{"formula": "B2 RuAl", "sg": "Pm-3m", "case": "Cu on Ru's site", "xc": "DFT-r2SCAN", "remark": "not checked against measurements", "defect relaxation volume [Å3]": -0.7, "slope of the defect formation energy versus biaxial strain in the (001) plane (tensile positive) [meV/%]": 11, "strain derivative of the defect formation energy under uniaxial tension along [100] [meV/%]": 4}
{"formula": "4H-silicon carbide", "sg": "P63mc, hexagonal", "case": "point defect Au_{Si}, in its lowest form at each charge", "xc": "DFT-r2SCAN", "remark": "not checked against measurements", "relaxation volume in charge state 0 [Å3]": 9.0, "strain derivative of the formation energy in charge state 0 under tensile biaxial strain in the (001) plane [meV/%]": -227, "strain derivative of the defect formation energy under uniaxial tension along [100], charge state 0 [meV/%]": -91}
{"formula": "khatyrkite (copper dialuminide)", "case": "point defect Sc_{Cu}", "xc": "RPBE", "remark": "not checked against measurements", "defect relaxation volume [Å3]": 18.5, "slope of the defect formation energy versus biaxial strain in the (001) plane (tensile positive) [meV/%]": -25, "strain derivative of the defect formation energy under uniaxial tension along [100] [meV/%]": -8}
{"formula": "baddeleyite (zirconia)", "case": "point defect Ti_{Zr}, in its lowest form at each charge", "xc": "DD-r2SCAN", "remark": "not checked against measurements", "relaxation volume ΔV_rel of the -2 charge state, Fermi energy at the valence band edge [Å3]": 4.7, "Ω_rel for q = -2 with E_F at the conduction-band minimum [Å3]": 4.0}
{"formula": "wurtzite aluminum nitride", "sg": "P63mc, hexagonal", "case": "(B_{Al}–Ge_{Al}) defect complex, in its lowest form at each charge", "xc": "DFT-HSE06", "remark": "not checked against measurements", "relaxation volume ΔV_rel of the -1 charge state, Fermi energy at the valence band edge [Å3]": 3.3, "Ω_rel for q = -1 with E_F at the conduction-band minimum [Å3]": -3.7, "sensitivity of the defect formation energy to biaxial tensile strain in the (001) plane, charge state -1, electron chemical potential at the VBM [meV/%]": -137, "strain sensitivity of the defect formation energy under [100] uniaxial tensile stress, signed minimum over orientations (q = -1, Fermi level at VBM) [meV/%]": -111, "strain coefficient of the formation energy (tension positive) for uniaxial loading along [100] with free lateral relaxation, most positive over orientations, charge -1, Fermi level at E_V [meV/%]": 77}
{"formula": "zinc-blende CdTe", "sg": "F-43m", "case": "interstitial H, in the lowest form on its migration path", "xc": "DFT-HSE06", "remark": "not checked against measurements", "relaxation volume ΔV_rel of the +1 charge state, Fermi energy at the valence band edge [Å3]": 22.4, "Ω_rel for q = +1 with E_F at the conduction-band minimum [Å3]": 36.2}
{"formula": "c-boron arsenide", "case": "point defect O_{i}, in the lowest form on its migration path", "xc": "DFT-PBEsol", "remark": "not checked against measurements", "relaxation volume in charge state 0 [Å3]": 12.0}
{"formula": "HZO (HfZrO4)", "sg": "Pc, monoclinic", "case": "(V_{O}–V_{O}) defect complex, an ordered alloy, in its lowest form at each charge", "xc": "DD-r2SCAN", "remark": "not checked against measurements", "relaxation volume ΔV_rel of the +1 charge state, Fermi energy at the valence band edge [Å3]": -3.0, "Ω_rel for q = +1 with E_F at the conduction-band minimum [Å3]": -0.9}
{"formula": "α-quartz silica", "sg": "P3221, trigonal", "case": "point defect C_{O}, in its lowest form at each charge", "xc": "DD-r2SCAN", "remark": "not checked against measurements", "relaxation volume ΔV_rel of the -2 charge state, Fermi energy at the valence band edge [Å3]": 4.3, "Ω_rel for q = -2 with E_F at the conduction-band minimum [Å3]": -37.1, "sensitivity of the defect formation energy to biaxial tensile strain in the (001) plane, charge state -2, electron chemical potential at the VBM [meV/%]": -19, "strain sensitivity of the defect formation energy under [100] uniaxial tensile stress, signed minimum over orientations (q = -2, Fermi level at VBM) [meV/%]": -38, "strain coefficient of the formation energy (tension positive) for uniaxial loading along [100] with free lateral relaxation, most positive over orientations, charge -2, Fermi level at E_V [meV/%]": 23}
{"formula": "argutite (germanium dioxide)", "case": "point defect Ni_{Ge}, in its lowest form at each charge", "xc": "DFT-r2SCAN", "remark": "not checked against measurements", "relaxation volume ΔV_rel of the -2 charge state, Fermi energy at the valence band edge [Å3]": 6.4, "Ω_rel for q = -2 with E_F at the conduction-band minimum [Å3]": -10.1}
{"formula": "hcp ruthenium", "case": "(Nb_{Ru}–V_{Ru}) defect complex, in the lowest form on its migration path", "xc": "DFT-PBEsol", "remark": "a rival form or path lies close; this method missed its lab check", "defect relaxation volume [Å3]": -0.5}
{"formula": "diamond cubic silicon", "case": "point defect In_{i}, in the lowest form on its migration path", "xc": "DFT-r2SCAN", "remark": "a rival form or path lies close; this method missed its lab check", "relaxation volume ΔV_rel of the +1 charge state, Fermi energy at the valence band edge [Å3]": 20.8, "Ω_rel for q = +1 with E_F at the conduction-band minimum [Å3]": 18.0}
{"formula": "IGZO (InGaZnO4)", "sg": "P2/m, monoclinic", "case": "point defect Zn_{i}, with its cations ordered, in its lowest form at each charge", "xc": "DFT-r2SCAN", "remark": "the same atoms are lower as another defect; not checked against measurements", "relaxation volume ΔV_rel of the +2 charge state, Fermi energy at the valence band edge [Å3]": 20.4, "Ω_rel for q = +2 with E_F at the conduction-band minimum [Å3]": 26.8, "sensitivity of the defect formation energy to biaxial tensile strain in the (001) plane, charge state +2, electron chemical potential at the VBM [meV/%]": 166, "strain sensitivity of the charged-state formation energy at the VBM, q = +2, uniaxial tensile stress along [100], signed per unit tensile strain [meV/%]": 10}
{"formula": "FeSi-type cobalt monosilicide", "case": "point defect Ir_{Co}", "xc": "DFT-r2SCAN", "remark": "not checked against measurements", "defect relaxation volume [Å3]": 6.5, "slope of the defect formation energy versus biaxial strain in the (001) plane (tensile positive) [meV/%]": -123, "strain derivative of the defect formation energy under uniaxial tension along [100] [meV/%]": -44}
{"formula": "hexagonal gallium nitride", "case": "point defect Hg_{Ga}, in its lowest form at each charge", "xc": "DFT-HSE06", "remark": "not checked against measurements", "relaxation volume ΔV_rel of the +1 charge state, Fermi energy at the valence band edge [Å3]": 10.6, "Ω_rel for q = +1 with E_F at the conduction-band minimum [Å3]": 16.7, "sensitivity of the defect formation energy to biaxial tensile strain in the (001) plane, charge state +1, electron chemical potential at the VBM [meV/%]": -252, "strain sensitivity of the defect formation energy under [100] uniaxial tensile stress, signed minimum over orientations (q = +1, Fermi level at VBM) [meV/%]": -133, "strain coefficient of the formation energy (tension positive) for uniaxial loading along [100] with free lateral relaxation, most positive over orientations, charge +1, Fermi level at E_V [meV/%]": -62}
{"formula": "Ta2N", "sg": "P-31m", "case": "interstitial H, most stable site, H next to 6 Ta and 2 N", "xc": "DFT-r2SCAN", "remark": "rough, from a coarse k-mesh", "defect relaxation volume [Å3]": 1.0}
{"formula": "θ-alumina", "case": "(Si_{Al}–V_{O}) defect complex, in its lowest form at each charge", "xc": "DFT-HSE06", "remark": "not checked against measurements", "relaxation volume ΔV_rel of the -1 charge state, Fermi energy at the valence band edge [Å3]": 0.0, "Ω_rel for q = -1 with E_F at the conduction-band minimum [Å3]": -7.3, "sensitivity of the defect formation energy to biaxial tensile strain in the (001) plane, charge state -1, electron chemical potential at the VBM [meV/%]": 3, "strain sensitivity of the charged-state formation energy at the VBM, q = -1, uniaxial tensile stress along [100], signed per unit tensile strain [meV/%]": -25}
{"formula": "HfSiO4", "sg": "I41/amd", "case": "B on Si's site next to a vacancy of O, in its lowest form at each charge", "xc": "HSEsol", "remark": "not checked against measurements", "relaxation volume ΔV_rel of the +1 charge state, Fermi energy at the valence band edge [Å3]": -4.8, "Ω_rel for q = +1 with E_F at the conduction-band minimum [Å3]": -1.2, "sensitivity of the defect formation energy to biaxial tensile strain in the (001) plane, charge state +1, electron chemical potential at the VBM [meV/%]": 42, "strain sensitivity of the defect formation energy under [100] uniaxial tensile stress, signed minimum over orientations (q = +1, Fermi level at VBM) [meV/%]": -36, "strain coefficient of the formation energy (tension positive) for uniaxial loading along [100] with free lateral relaxation, most positive over orientations, charge +1, Fermi level at E_V [meV/%]": 75}
{"formula": "zinc-blende GeSi", "case": "point defect Hf_{i}, an ordered alloy, in the lowest form on its migration path", "xc": "DFT-r2SCAN", "remark": "not checked against measurements", "relaxation volume in charge state 0 [Å3]": 14.9}
{"formula": "tantalum carbide (TaC)", "sg": "Fm-3m, cubic", "case": "interstitial B (B_{i}) diffusion, at the highest saddle for diffusion in three dimensions, B next to 2 C", "xc": "DFT-r2SCAN", "remark": "rough, from a coarse k-mesh", "defect relaxation volume [Å3]": 10.2}
{"formula": "diamond-cubic germanium", "sg": "Fd-3m, cubic", "case": "point defect K_{i}, in the lowest form on its migration path", "xc": "DFT-HSE06", "remark": "the same calculation in r2SCAN missed its lab check", "relaxation volume ΔV_rel of the +1 charge state, Fermi energy at the valence band edge [Å3]": 31.3, "Ω_rel for q = +1 with E_F at the conduction-band minimum [Å3]": 39.4}
{"formula": "beta-Ga2O3", "sg": "C2/m", "case": "Li on Ga's site next to interstitial Li, in its lowest form at each charge", "xc": "DFT-HSE06", "remark": "not checked against measurements", "relaxation volume ΔV_rel of the -1 charge state, Fermi energy at the valence band edge [Å3]": 6.9, "Ω_rel for q = -1 with E_F at the conduction-band minimum [Å3]": -0.5, "sensitivity of the defect formation energy to biaxial tensile strain in the (001) plane, charge state -1, electron chemical potential at the VBM [meV/%]": -163, "strain sensitivity of the charged-state formation energy at the VBM, q = -1, uniaxial tensile stress along [100], signed per unit tensile strain [meV/%]": -95}
{"formula": "rutile SnO2", "sg": "P42/mnm", "case": "Al on Sn's site, in its lowest form at each charge", "xc": "HSEsol", "remark": "not checked against measurements", "relaxation volume ΔV_rel of the -1 charge state, Fermi energy at the valence band edge [Å3]": -7.2, "Ω_rel for q = -1 with E_F at the conduction-band minimum [Å3]": -15.7, "sensitivity of the defect formation energy to biaxial tensile strain in the (001) plane, charge state -1, electron chemical potential at the VBM [meV/%]": 80, "strain sensitivity of the charged-state formation energy at the VBM, q = -1, uniaxial tensile stress along [100], signed per unit tensile strain [meV/%]": 16}
{"formula": "GaAs", "sg": "F-43m", "case": "Y on Ga's site at the intrinsic stacking fault on (111), charge 0", "xc": "r2SCAN (VASP)", "defect relaxation volume away from the fault, in the bulk-like region [Å3]": 21.0}